| crystal | symmetry | theory | atomic volume [Å3/atom] |
|---|---|---|---|
| Ge3Te2Se | Pnma | r2SCAN+rVV10 | 26.9 |
| Sc4Ti2C5 | C2/m | r2SCAN meta-GGA | 13.2 |
| Mn6TeO12 | R-3 | HSE06 hybrid DFT | 10.5 |
| LiFe2CrRh2O8 | P43212 | r2SCAN+U | 10.4 |
| BaLaFeO4 | I4mm | r2SCAN+U | 14.5 |
| MgGa4Al7Nb3O24 | Cm | r2SCAN meta-GGA | 10.8 |
| AlSnNbO6 | P42nm | r2SCAN meta-GGA | 10.9 |
| Ga5Si2As5Te4 | C222 | r2SCAN+rVV10 | 26.0 |
| TiNb2 | P21/m | r2SCAN+rVV10 | 17.5 |
| NaLa3GeTe3 | Pm-3m | r2SCAN+rVV10 | 32.9 |
| Ga2TaNb3O12 | Cmm2 | r2SCAN meta-GGA | 11.2 |
| Zn2GaPS2 | Cmc21 | r2SCAN meta-GGA | 19.9 |
| Ta4W7O31 | Cm | r2SCAN meta-GGA | 13.9 |
| CaBiO2Cl | Pnma | HSE06+D3 | 19.4 |
| In2AlS4 | Fd-3m | r2SCAN meta-GGA | 21.8 |
| NbF4 | I4/mmm | optB86b-vdW | 13.7 |